DFT results

According to LAK on r²SCAN geometries, an O atom (bonded to 1 In, 1 Ga and 1 Zn; 2.49 Å from the defect) at an O vacancy (charge 0; the missing O was bonded to 1 In, 1 Ga and 1 Zn; nearest metals Zn at 1.7 Å, In at 1.7 Å, Ga at 2.8 Å, In at 3.1 Å and Ga at 3.3 Å) in amorphous InGaZnO4 with a low mass density of 5.24 g cm⁻³ (remark: such values missed their lab check; a learned potential made the glass) has a quadrupole coupling C_Q of ¹⁷O of 3.14 MHz.